DFT results

## LaPd<sub>4</sub>Pt in Cmmm, #65
DFT (PBEsol) results
ΔE<sub>f</sub>: -0.60 eV atom⁻¹

## SrAgSi<sub>3</sub> in I4mm, #107
AM05 results
ΔE<sub>f</sub>: -0.30 eV atom⁻¹

## BaLa<sub>2</sub>SnO<sub>6</sub> in R3, #146
DFT (PBEsol) results
ΔE<sub>f</sub>: -2.76 eV atom⁻¹

## ScMg<sub>3</sub> in P6<sub>3</sub>/mmc, #194
r²SCAN+rVV10 results
ΔE<sub>f</sub>: -0.04 eV atom⁻¹

## ordered CaSn<sub>0.5</sub>Ge<sub>0.5</sub>S<sub>2</sub> in P2/m, #10
DFT (PBEsol) results
ΔE<sub>f</sub>: -1.23 eV atom⁻¹

## AgBiO<sub>2</sub> in C2/m, #12
r²SCAN+rVV10 results
ΔE<sub>f</sub>: -0.84 eV atom⁻¹

## ordered Cd<sub>0.125</sub>Zn<sub>0.875</sub>S in P3m1, #156
DFT (PBEsol) results
ΔE<sub>f</sub>: -0.79 eV atom⁻¹

## Ba<sub>2</sub>SrSnO in P4/mmm, #123
SCAN+rVV10 results
ΔE<sub>f</sub>: -1.66 eV atom⁻¹